Compound, Space group, Case, Theory, Result
rhombohedral HfWCSi, R3m, -, PBEsol, average DOS within approximately ±0.2 eV of the Fermi level 0.420 states/eV per atom; Fermi velocity averaged over the Fermi surface 3.866 10⁵ m/s
monoclinic Hf₃Zr₂N₅, C2/m, under biaxial strain of +3% in the (001) plane, PBE, average DOS within approximately ±0.2 eV of the Fermi level 0.336 states/eV per atom; ΔE vs. the undeformed cell 31.80 meV/atom; direction-averaged in-plane stress σip (positive for tension) 13.90 GPa
monoclinic Pd₂Pt₂GeSi₃, Pm, -, PBE, average DOS within approximately ±0.2 eV of the Fermi level 0.285 states/eV per atom
monoclinic Ru₃Co₂Al₅, P2/m, "ε_[100] = +1.5%, uniaxial", revPBE, average DOS within approximately ±0.2 eV of the Fermi level 0.634 states/eV per atom
hexagonal Ti₃Co₃Ge₂Si, P6̄, -, LDA (VWN), average DOS within approximately ±0.2 eV of the Fermi level 0.780 states/eV per atom
tetragonal Pb₂BiAsO₆, P4/mmm, -, PBE+rVV10L+U, average DOS within approximately ±0.2 eV of the Fermi level 0.163 states/eV per atom
hexagonal LaPtSb, P6̄m2, -, WC, average DOS within approximately ±0.2 eV of the Fermi level 0.446 states/eV per atom; Fermi velocity averaged over the Fermi surface 3.769 10⁵ m/s
tetragonal Ni₂CN, P4/mmm, -, PBE, average DOS within approximately ±0.2 eV of the Fermi level 0.787 states/eV per atom; Fermi velocity averaged over the Fermi surface 3.414 10⁵ m/s; G_VRH 62.27 GPa; VRH Young's modulus 172.5 GPa; elastic stiffness coefficient c11 351.9 GPa; elastic stiffness coefficient c12 225.7 GPa